DFT results

otherwise H-covered Si(110), reaction Si3H8(g) → Si3H7* + H* (dissociative adsorption) at two bonded surface atoms (bare Si and bare Si), 1.25 nm² cell by HSE06-D3(BJ)//r2SCAN+rVV10 (remark: r2SCAN+rVV10 missed its lab check on barriers) → transition-state energy above the adsorbed reactants 0.43 eV, saddle-point energy relative to the reactant asymptote -0.41 eV, activation energy of the backward reaction 2.27 eV, effective barrier (largest climb from any state to a later one along the reaction path) 0.43 eV
otherwise hydrogen-covered silicon (001)-(2×1) surface with SB steps in the nonrebonded configuration, reaction Cl* + H* → HCl(g) (recombinative desorption) at two neighbouring atoms of a step's edge (Ge-Cl and Ge-H), surface cell area 4.73 nm² by HSE06-D3(BJ)//r2SCAN+rVV10 with a CCSD(T) cluster correction (remark: r2SCAN+rVV10 missed its lab check on barriers; a spin crossing wasn't calculated; a state with two lone dangling bonds may have a lower, spin-polarized form; the saddle may be that of another motion) → activation barrier 2.31 eV, reverse reaction barrier relative to the adsorbed product state 0.08 eV
OH-terminated α-cristobalite SiO₂(101), 4.9 single SiOH/nm², reaction O-H* + BBr3 → O-BBr2* + HBr (first ligand exchange), surface cell area 1.63 nm² by ωB97M-V//r2SCAN+rVV10 with a CCSD(T) cluster correction (remark: r2SCAN+rVV10 missed its lab check on barriers) → transition-state energy relative to the adsorbed state 0.40 eV, ΔETS with reactants at infinite separation as reference -0.42 eV, reverse reaction barrier relative to the adsorbed product state 0.73 eV, overall barrier height, largest energy difference between any state and a later, higher one, counting desorption 0.40 eV
NH₂/NH-terminated β-Si₃N₄(0001) (6.0 NH₂/nm², 6.0 NH/nm²), etch step (*N)2(*NH)GeF + H2O(g) → (*N)2GeF(OH)···*NH2 (H2O adding across the Ge-N back bond (to *NH); Ge in place of the reacting Si atom), 1.50 nm² supercell by HSE06-D3(BJ)//r2SCAN+rVV10 (remark: r2SCAN+rVV10 missed its lab check on barriers) → intrinsic activation barrier (referenced to the adsorbed reactants) 1.44 eV, saddle-point energy relative to the separated-reactant asymptote 0.99 eV, reverse activation barrier 0.69 eV